Q: What does r²SCAN give for the Rh-Pd-Sn compound Rh<sub>3</sub>PdSn<sub>2</sub> (Pmc2<sub>1</sub>)?
A: The nearest-neighbour bond length d(Rh–Sn) is 2.62 Å and the nearest-neighbour bond length d(Pd–Sn) is 2.72 Å.

Task: estimate the r²SCAN+U result for TlCeIn<sub>2</sub>Br<sub>6</sub> (thallium cerium indium bromide) (R3).
Answer: nearest-neighbour bond length d(Ce–Br) 2.91 Å, nearest-neighbour bond length d(In–Br) 3.23 Å and nearest-neighbour bond length d(Tl–Br) 3.27 Å

Task: estimate the r²SCAN+rVV10 result for Be1 Cl6 Ge1 Rb2 (R3m).
Answer: nearest-neighbour bond length d(Be–Cl) 1.92 Å, nearest-neighbour bond length d(Ge–Cl) 2.35 Å and nearest-neighbour bond length d(Rb–Cl) 3.44 Å

Task: estimate the r²SCAN result for SrRu4P3 (P4/mmm).
Answer: nearest-neighbour bond length d(Ru–P) 2.28 Å and nearest-neighbour bond length d(Sr–P) 3.29 Å

Task: estimate the r²SCAN result for the Y-Pt-In compound YPtIn<sub>4</sub> (Cmcm).
Answer: nearest-neighbour bond length d(Pt–In) 2.72 Å, In–In nearest-neighbor distance 2.99 Å and nearest-neighbour bond length d(Y–In) 3.14 Å

Task: estimate the r²SCAN result for the Cu-Au-Zn compound CuAu<sub>3</sub>Zn<sub>2</sub> (Cmmm).
Answer: nearest-neighbour bond length d(Cu–Au) 2.68 Å and nearest-neighbour bond length d(Au–Zn) 2.69 Å

Task: estimate the r²SCAN+rVV10 result for NaGaBr3 (P21/m).
Answer: nearest-neighbour bond length d(Ga–Br) 2.39 Å and nearest-neighbour bond length d(Na–Br) 2.89 Å

Task: estimate the r²SCAN+rVV10 result for YAgMgTe<sub>3</sub> (yttrium silver magnesium telluride) (P2<sub>1</sub>/m).
Answer: Ag–Ag nearest-neighbor distance 2.77 Å, nearest-neighbour bond length d(Ag–Te) 2.78 Å, nearest-neighbour bond length d(Mg–Te) 2.90 Å and nearest-neighbour bond length d(Y–Te) 3.11 Å